Simulation summary

We ran r2SCAN on a vacancy of N next to interstitial H in h-BN (P63/mmc) (at the measured lattice, charge 0, atom: B with 2 N at 1.44 to 1.51 Å, 1.3 Å from the defect) (remark: the vacancy's electrons may be shared out unevenly) and found that its ground-state Bader charge of B is 1.49 e and its change in B Bader charge relative to the perfect crystal is -0.73 e.